Compound	Space group	System	Functional	Remark	Result	experimental value
FeNi<sub>3</sub>	Fmmm	-	HISS	-	density of states within about 0.4 eV of the Fermi level 0.193 states/eV per atom; spin polarisation near the Fermi level 7.37 %; largest spin moment on one atom 3.542 μB	FeNi3 (phase not stated): ordered moment 2.91 μB (for Fe)
WMo<sub>7</sub>	R-3m	Mn substitutional on Mo (site 1 of 3), 1 in every 28 substituted	AM05	-	density of states within about 0.4 eV of the Fermi level 0.671 states/eV per atom; spin polarisation near the Fermi level 7.72 %; net spin moment of the cell 2.727 μB; largest spin moment on one atom 2.527 μB	-
L10 NbIr	-	-	LDA	-	density of states within about 0.4 eV of the Fermi level 0.844 states/eV per atom	-
ScPt2Ge	Cmcm	-	MS1	-	density of states within about 0.4 eV of the Fermi level 0.287 states/eV per atom	-
Hf2ZrTiN4	P3m1	-	PBEsol	-	density of states within about 0.4 eV of the Fermi level 0.280 states/eV per atom	-
Y<sub>2</sub>CuGa	P4/mmm	Hg substitutional on Ga, 1 in every 8 substituted	AM05	-	density of states within about 0.4 eV of the Fermi level 0.763 states/eV per atom	-
TiAgAl<sub>2</sub>	I-4m2	neutral antisite Al on the Ag sublattice, 36-atom host supercell	PBEsol	-	density of states within about 0.4 eV of the Fermi level 0.769 states/eV per atom	-
ZrVS<sub>2</sub>Se<sub>2</sub>	P-3m1	P substitutional on S, 1 in every 8 substituted	r2SCAN+D3(BJ)	doubtful: the cells may differ in a second way, such as a distortion that only some of them made, so their differences needn't come from the stated change	density of states within about 0.4 eV of the Fermi level 0.392 states/eV per atom; spin polarisation near the Fermi level 38.46 %; net spin moment of the cell 4.114 μB; largest spin moment on one atom 1.435 μB	-
PtAuAg<sub>2</sub>	Pmm2	-	r2SCAN	-	density of states within about 0.4 eV of the Fermi level 0.343 states/eV per atom	-
Sc2PdAg	Fm-3m	neutral Pd vacancy, 32-atom cell	optB88-vdW	-	density of states within about 0.4 eV of the Fermi level 0.927 states/eV per atom	-
SrHg3	P63/mmc	Ba substituting for Sr, 25% Ba	PBEsol	-	density of states within about 0.4 eV of the Fermi level 0.509 states/eV per atom	-
LaIrAl<sub>3</sub>	I4mm	-	HSE06	-	density of states within about 0.4 eV of the Fermi level 0.495 states/eV per atom	-
YZn6Ga2	P4/mmm	neutral Ga-on-Y antisite, 36-atom cell	r2SCAN	-	density of states within about 0.4 eV of the Fermi level 0.241 states/eV per atom	-
Zr<sub>3</sub>AlCN	P-3m1	neutral missing C atom, 36-atom host supercell	r2SCAN	-	density of states within about 0.4 eV of the Fermi level 0.428 states/eV per atom	-
Sc<sub>3</sub>Ru<sub>2</sub>Pt	P-3m1	neutral antisite Ru on the Sc sublattice (next to 4 Pt and 4 Ru), 36-atom host supercell	PBEsol	-	density of states within about 0.4 eV of the Fermi level 0.473 states/eV per atom	-
Ta<sub>2</sub>Mo<sub>6</sub>Se<sub>15</sub>Cl	Cm	-	MS0	-	density of states within about 0.4 eV of the Fermi level 0.350 states/eV per atom	-